First-principles data

crystal  space group  theory  bulk modulus [GPa]
rhombohedral Ag2InBiI6  R3  r2SCAN  12